Calculated properties

Formula, Symmetry, Theory, Bulk modulus [GPa]
cubic Hf-Rh compound Hf3Rh, "Fm-3m, No. 225", HSE, 136
monoclinic In4TeSe2S, "Pm, No. 6", MACE-MPA-0+D3(BJ) (machine-learned potential), 23